Simulation summary

Compound, System, Theory, Remark, Shift of the metal/oxide barrier for electrons (positive toward higher effective work function) [eV]
TiN(001)/m-HfO2(010)/TiN(001) stack with 3.7 excess O nm⁻² and an interstitial H, "2.2 angstrom from the electrode's outer atomic plane at interface no. 1, 9.4×10¹³ per square centimetre", r2SCAN, one site in one model; only its sign was checked against measurements, 0.02
"interstitial O in the stack Mo(110)/amorphous Al2O3/Mo(110), with 6.2 additional O/nm²", "3.5 Å from the electrode surface plane at interface 1, inside amorphous Al2O3, 8.9×10¹³ cm⁻²", LAK, one site in one model; the defect moves or rebonds away from this site; only its sign was checked against measurements, 0.33